Calculated properties

Within hybrid DFT (HSE06), an oxygen vacancy complexed with aluminum on the lanthanum site in hexagonal lanthanum(III) oxide [P-3m1] (charge -2, spin 1, on the O site with 4 La at a mean 2.39 Å, about C1 symmetry, nucleus: Al with 3 O at 1.83 to 1.86 Å, part of the defect, 3.91 Å from the atom with the most spin) (remark: the ground state is unsure; probably depends on the cell's size; the isotropic part lacks core polarization) is found to have a principal ²⁷Al hyperfine value (smallest in size) of 4.40 MHz, a principal ²⁷Al hyperfine value (middle in size) of 5.07 MHz and a principal ²⁷Al hyperfine value (largest in size) of 5.49 MHz.

Magnesium on the aluminum site complexed with magnesium on the aluminum site in θ-aluminium oxide [C2/m] (charge 0, spin 1, on the Al site with 6 O at a mean 1.93 Å and the Al site with 6 O at a mean 1.93 Å, about Ci symmetry, nucleus: Al with 4 O at 1.73 to 1.82 Å, 1.82 Å from the atom with the most spin, mean of 2 alike) was studied in hybrid DFT (HSE06), where its quadrupole coupling eQVzz/h of ²⁷Al equals 10.1 MHz, its field-gradient asymmetry η equals 0.37, its net spin on the atom (in its Voronoi cell) equals -0.003 electrons, its net s spin on the atom (in its PAW sphere) equals -0.003 electrons, its net p spin on the atom (in its PAW sphere) equals -0.004 electrons and its net d spin on the atom (in its PAW sphere) equals 0.002 electrons.

Be on B's site next to C on B's site in BN [F-43m] (charge 0, atom: N with 1 C at 1.46 Å, 2 B at 1.56 to 1.57 Å and 1 Be at 1.68 Å, 1.5 Å from the defect) was studied in PBEsol ΔSCF on r²SCAN geometries (remark: such values missed their lab check), where its core-level N 1s binding-energy shift (relative to the perfect crystal) equals 0.26 eV.

Within PBEsol on r²SCAN geometries, Mo in solid solution in NbSi2 (niobium disilicide) [P6_222] (element-rich limits at μi = μi(pure element) or where a vacancy formation energy reaches zero, other compounds neglected) (remark: not checked against measurements) is found to have an equilibrium activation energy of diffusion as an interstitial, from its most stable site (Nb-rich) of 5.19 eV and an equilibrium activation energy of diffusion as an interstitial, from its most stable site (Si-rich) of 7.16 eV.

Within ωB97M-V/SMD//B3LYP-D4 with no outer waters, aqueous [As(C4H3O6)(OH)]⁻ (trigonal pyramidal, singlet, ligand bound by 1 alcohol O and 1 carboxyl O, protonated at alcohol O; ligand, in any protonation state: L-tartrate) is found to have a HOMO energy of -9.778 eV, a LUMO energy (may be a diffuse state) of 1.018 eV, a continuum solvation energy of -291.2 kJ/mol and a dipole moment (about the center of mass) of 13.46 D.

Within rev-vdW-DF2//r²SCAN+rVV10, the reaction Ga(HCOO)* + F* + HCOOH(g) → Ga(HCOO)2* + HF(g) at a top Ga atom (originally bonded to 5 F) on amorphous GaF3 (a-GaF3) (1.39 nm² supercell) (remark: not checked against measurements; one site of one small amorphous model) is found to have a reaction energy of the ligand's uptake of -0.21 eV.

Within a mean-field microkinetic model on rev-vdW-DF2 (worse than guessing on published processes), thermal ALD of Ru on Ru(10-11) using (ethylbenzene)(1,3-cyclohexadiene)Ru(0) followed by O2 (doses: 10 Pa for 2 s then 100 Pa for 10 s, with 5 s purges, PhEt: ethylbenzene, chd: 1,3-cyclohexadiene) (remark: this model missed its lab check; the model has no sink for the precursor's carbon, so any that stays limits growth; no sign that the precursor is stable; saturation is unsure, as dense layers rebuild the surface; rests on which adsorbates are assumed to crowd each other; the precursor may go on decomposing, so the real window may end far lower; the film may be impure) is found to have a highest temperature of the ALD window (scanned from 50 to 400 °C) of 400 °C.

The recoil ejection of MgF3 from the surface of fluorinated MgO(111), with 13.1 bridging F per nm² (single trajectory, E_recoil = 19.11 eV, MgF3 with its bridging ligands kicked collectively along the outward normal, 3 Mg–O + 6 F–Mg bonds to the surface, Mg depth 0.96 Å below the top atom, cell area 0.91 nm², 0 K) was studied in r²SCAN molecular dynamics, where its magnetic moment within the MgF3's atomic spheres (at 8.02 fs) equals 0.00 μB, its magnetic moment within the MgF3's atomic spheres (at 16.02 fs) equals 0.00 μB, its magnetic moment within the MgF3's atomic spheres (at 25.92 fs) equals 0.00 μB, its magnetic moment within the MgF3's atomic spheres (at 36.05 fs) equals 0.00 μB, its magnetic moment within the MgF3's atomic spheres (at 47.77 fs) equals 0.00 μB and its magnetic moment within the MgF3's atomic spheres (at 61.13 fs) equals 0.00 μB.

A copper interstitial complexed with aluminum on the silicon site in quartz (silicon dioxide) [P3_221] (most stable geometry for each charge state) was studied in DFT (r2SCAN) (remark: not checked against measurements), where its lowest principal value of the elastic dipole (positive if it expands the crystal) (charge 0) equals 2.8 eV, its middle principal value of the elastic dipole (positive if it expands the crystal) (charge 0) equals 3.6 eV and its highest principal value of the elastic dipole (positive if it expands the crystal) (charge 0) equals 6.8 eV.

Within ωB97X-D3(BJ), the gas-phase abstraction dicarbonyl(ethylcyclopentadienyl)rhodium + NH2 → Rh(cyclo[C(CHCH3)CHCHCHCH])(CO)2 + NH3 is found to have a C-H distance (reacting bond in the first reactant) of 1.10 Å, a C-H Mayer bond order (reacting bond in the first reactant) of 0.94, a Hirshfeld charge on the Rh in the first reactant of 0.21 e and a Hirshfeld charge on the C at the reaction site in the first reactant of -0.07 e.

Within LAK on r²SCAN geometries, an O atom (bonded to 4 In; 3.71 Å from the defect) at an O vacancy with one H 2.1 Å away (charge -1; as H on metal; the missing O was bonded to 3 In; the metals nearest to the vacant site are In at 1.6 Å, In at 1.8 Å, In at 2.1 Å, In at 3.6 Å and In at 3.8 Å) in am-In2O3 (remark: such values missed their lab check; a learned potential made the glass; it may ionize in a larger cell; metals trap two of the electrons, and in HSE06 such forms are almost never as stable as charge +1; the sign means little, as η is near 1) is found to have a quadrupole coupling C_Q of ¹⁷O of -2.82 MHz.

Ca on Y's site next to Zr on Y's site in cubic Y2O3 [Ia-3] (charge -1, spin 1/2, on the Y site with 6 O at a mean 2.28 Å and the Y site with 6 O at a mean 2.28 Å, about C1 symmetry, nucleus: O with 1 Zr at 2.15 Å and 3 Y at 2.24 to 2.34 Å, 2.15 Å from the atom with the most spin) was studied in r²SCAN on HSE06 geometries, where its quadrupole coupling eQVzz/h of ¹⁷O equals -0.98 MHz and its net spin on the atom (in its Voronoi cell) equals 0.078 electrons.

The band of the C-C stretch of CH3 bonded to C (mixed with the twist of SiH2 bonded to N and O; Si-N stretch of NH bonded to C and Si; the 3rd highest in wavenumber of 4 such; one mode per cell) at the reacting site before the step O-SiH2(NHtBu)* + H2O → O-SiH2(OH)* + tBuNH2 (earlier: SiH2(NHtBu)2 binds at O-H and loses NHtBu as tBuNH2) on amorphous InGaZnO4 surface carrying 6.9 × 10¹⁴ OH/cm² (1.2 nm² surface cell) was studied in r²SCAN+rVV10 (remark: not checked against measurements; one small patch, and a learned potential made the glass), where its infrared intensity (per cell, field normal to the surface) equals 3.7 km/mol.

Magnesium on the zirconium site complexed with fluorine on the oxygen site in monoclinic zirconium oxide [P2_1/c] (charge 0, spin 1/2, on the O site with 3 Zr at a mean 2.09 Å, about C1 symmetry, nucleus: Zr with 7 O at 2.03 to 2.26 Å, 2.2 Å from the atom with the most spin) was studied in DD-PBE0 on HSE06 geometries (remark: this charge is never the stable one; the isotropic part is numerically unsure by about 3 MHz; the isotropic part lacks core polarization), where its isotropic ⁹¹Zr hyperfine coupling a equals 10.8 MHz.

Within PBE0-D3(BJ)//ωB97X-D3(BJ), the gas-phase ion-pair formation e⁻ + ScCp2Br → ScCpBr⁺ + Cp⁻ + e⁻ (remark: not checked against measurements) is found to have a thermochemical threshold energy at 0 K of 8.41 eV.

A Ga atom (with a share of the trapped electrons; neighbours O at 1.89, 1.98 and 2.02 Å; nearest metal Ga at 2.52 Å; 1.69 Å from the defect) at an O vacancy (charge 0; the missing O was bonded to 3 Ga; nearest metals Ga at 1.4 Å, Ga at 1.7 Å, Ga at 2.3 Å, Ga at 3.3 Å and Ga at 3.4 Å) in amorphous Ga2O3 was studied in DFT (r2SCAN) (remark: such values missed their lab check; a learned potential made the glass; includes a lasting rearrangement of the glass; the sign means little, as η is near 1), where its quadrupole coupling C_Q of ⁷¹Ga equals 17.6 MHz and its field-gradient asymmetry η equals 0.96.

Within DFT (PBEsol), the band of the Si-N stretch of NH2 bonded to Hf and Si (4 modes per cell) at the reacting site after the step N-HfCl3* + NH3 → N-HfCl2(NH2)* + HCl (earlier: HfCl4 binds at N-H and loses Cl as HCl) on β-Si3N4(0001) functionalized with NH2 at 6.0/nm² and NH at 6.0/nm² (1.5 nm² surface cell) (remark: not checked against measurements; the product may have lower forms; less sure, as it couples to atoms that were held) is found to have an infrared intensity (per cell, field normal to the surface) of 31 km/mol.

Within ωB97M-V/SMD//B3LYP-D4 with no outer waters, the ligand substitution [Zn(H2O)6]²⁺ + C10H8N2 ⇄ [Zn(C10H8N2)(H2O)4]²⁺ + 2 H2O in aqueous medium (ligand, in any protonation state: 2,2′-bipyridine) (remark: this method missed its lab check; the method's mean absolute error on like measurements is 9.3 log units) is found to have a log10 of the binding constant at 25 °C of 9.6 and a standard Gibbs energy of reaction at 25 °C of -54.8 kJ/mol.

An O atom (bonded to 3 In and 1 Ga; to 4 In without the defect; 1.72 Å from the defect) at an O vacancy (charge +2; the missing O was bonded to 2 In and 1 Ga; nearest metals Ga at 1.3 Å, In at 2.4 Å, In at 2.5 Å, Zn at 2.9 Å and In at 3.3 Å) in amorphous oxide with a metal composition of In:Ga:Zn = 10:1:1 was studied in DFT (r2SCAN) (remark: such values missed their lab check; a learned potential made the glass; includes a lasting rearrangement of the glass), where its quadrupole coupling C_Q of ¹⁷O equals 3.77 MHz and its field-gradient asymmetry η equals 0.04.

Within rev-vdW-DF2, CH2NC on Al/Ru-terminated RuAl(110) (remark: this method missed its lab check) is found to have a formation energy (against CH4(g), NH3(g) and H2(g)) of 2.81 eV.

Within r²SCAN+rVV10 on rev-vdW-DF2 geometries, an ordered monolayer of the amine C6H7N (R-NH2 → RNH2*, R = phenyl) on pristine (10-10) surface of wurtzite ZnO (3.98 molecules/nm², 2 per cell) (remark: this kind of calculation missed its lab check; such changes were mostly too negative) is found to have a change in work function on coating (the step in the vacuum level, with no band bending) of -1.90 eV.

An O atom (bonded to 1 In, 1 Ga and 2 Zn; 3.53 Å from the defect) at interstitial H (charge +1; as a hydroxyl; nearest metals Ga at 2.5 Å, In at 2.6 Å, Ga at 2.7 Å, In at 2.9 Å and Ga at 2.9 Å) in amorphous In-Ga-Zn oxide (In:Ga:Zn = 2:3:1) was studied in HSE06 on r²SCAN geometries (remark: such values missed their lab check; a learned potential made the glass), where its quadrupole coupling C_Q of ¹⁷O equals 2.25 MHz.

Within optB86b-vdW on r²SCAN geometries, iron diffusion by exchange with a vacancy in VN (vanadium mononitride) [P-6m2] (substituting for V, as a complex with a vacant V site) is found to have a magnetic moment of Fe (in the lowest state) of 2.04 μB.

A nitrogen substitutional complexed with a bismuth substitutional in germanium-I (most stable geometry for each charge state) was studied in hybrid DFT (HSE06), where its lowest principal value of the elastic dipole (positive if it expands the crystal) (charge 0) equals -10.1 eV, its middle principal value of the elastic dipole (positive if it expands the crystal) (charge 0) equals -10.1 eV and its highest principal value of the elastic dipole (positive if it expands the crystal) (charge 0) equals 8.5 eV.